Computed values

crystal & space group & case & theory & density of states within about 0.4 eV of the Fermi level [states/eV per atom] \\
\hline
Cu4 Pt1 Sr1 & P-6m2 & Ni_{Cu} defect (6-fold site), 1/24 substitution & DFT (LDA) & 0.316 \\